compound & space group & system & method & remark & rigid ΔW_sep per V atom (doped minus pure crystal) [eV] & theoretical cohesive strength for rigid-block separation [GPa] & relative change in peak traction with respect to the pure crystal [%] \\
\hline
cubic iridium & Fm-3m & (111) cleavage through a layer of substitutional V on Ir sites, 1 V per 4 primitive in-plane unit cells (planar density 3.91 × 10¹⁴ cm⁻²), electrically neutral cell, fracture plane between layers initially 2.22 Å apart & DFT-r2SCAN & not checked against measurements & 0.66 & 44.0 & 3.6 \\
tetragonal molybdenum disilicide & I4/mmm & (001) cleavage through a layer of substitutional V on Mo sites, C11b structure with 2.44 V atoms per nm² (equivalently 1 per 4 2D primitive cells), neutral cell, separation between planes 1.33 Å apart, both cleavage faces terminated by Si & DFT-r2SCAN & not checked against measurements & -0.15 & 34.5 & -2.4 \\